Computed values

| compound | symmetry | theory | result |
|---|---|---|---|
| HfTa2Ga2 | P4/mbm, tetragonal | r2SCAN meta-GGA | calculated bandgap 0.00 eV |
| PbAl12O19 | P63/mmc | r2SCAN meta-GGA | r2SCAN E_g w/o SOC 5.11 eV |